Calculated properties

We ran RPBE on r²SCAN+rVV10 geometries on a short-circuited Pt(111)/Hf0.5Zr0.5O2(111)/Pt(111) capacitor with the film in the ferroelectric Pca2_1 phase (6 cation planes thick, ordered alloy, fcc Pt strained to fit the film, abrupt single-domain model, polarization counted from cubic fluorite, with La in place of all the outermost cations and 1/2 O removed for each outermost cation at its top interface, polarized away from the top interface) (remark: not checked against measurements; an electrode reconstructed in the reference capacitor) and found that its n-type Schottky barrier shift at the top interface with respect to the stoichiometric case is 0.93 eV.

When the short-circuited Mo(110)/Pca2_1-HfO2(001)/Mo(110) heterostructure (8 cation planes thick, bcc Mo strained to fit the film, abrupt single-domain model, polarization counted from cubic fluorite, with 1/2 N added for each outermost cation at its top interface, polarized toward the top interface) is calculated with RPBE on r²SCAN+rVV10 geometries (remark: not checked against measurements), the n-type Schottky barrier shift at the top interface with respect to the stoichiometric case is -0.50 eV.

We ran r²SCAN+rVV10 on a polar Pca2_1 Hf0.5Zr0.5O2(001) slab between the O faces of two IrO2(100) electrodes shorted together (8 cation planes thick, ordered alloy, rutile IrO2 strained to fit the film, abrupt single-domain model, polarization counted from cubic fluorite, with 1 O added for each outermost cation at its top interface, polarized away from the top interface) (remark: not checked against measurements; the film became distorted at an interface; the reference film became distorted at an interface) and found that its n-type Schottky barrier shift at the top interface with respect to the stoichiometric case is 0.27 eV.

We ran r²SCAN+rVV10 on a shorted capacitor of polar (Pca21) Hf0.5Zr0.5O2 (001) between Si-ended CoSi2(001) electrodes (8 cation planes thick, ordered alloy, fluorite-type CoSi2 strained to fit the film, abrupt single-domain model, polarization counted from cubic fluorite, with 1/2 O removed and 1/2 F added for each outermost cation at its top interface, polarized toward the top interface) (remark: not checked against measurements; the electrode is strained by up to 5.1%) and found that its n-type Schottky barrier shift at the top interface with respect to the stoichiometric case is 0.36 eV.

When a polar Pca2_1 Hf0.5Zr0.5O2(001) slab between the N faces of two TiN(111) electrodes shorted together (8 cation planes across the film, ordered alloy, misfit taken up by straining the rock-salt TiN, abrupt single-domain approximation, P measured from cubic fluorite, 1/2 H inserted per terminal cation at the top interface, upward polarization) is calculated with RPBE on r²SCAN+rVV10 geometries (remark: not checked against measurements; an electrode reconstructed; an electrode reconstructed in the reference capacitor), the n-type Schottky barrier shift at the top interface with respect to the stoichiometric case is -0.29 eV.

We ran PBEsol on r²SCAN+rVV10 geometries on a polar Pca2_1 ZrO2(001) slab between the Ti faces of two TiN(111) electrodes shorted together (8 cation planes thick, rock-salt TiN strained to fit the film, abrupt single-domain model, polarization counted from cubic fluorite, with 1/2 O removed and 1/2 F added for each outermost cation at its top interface, polarized toward the top interface) (remark: not checked against measurements; a band edge is near the Fermi level in r2SCAN+rVV10, so carriers may spill into the film in the reference capacitor; electrons in the film probably pin an interface's barrier in the reference capacitor) and found that its n-type Schottky barrier shift at the top interface with respect to the stoichiometric case is 0.33 eV.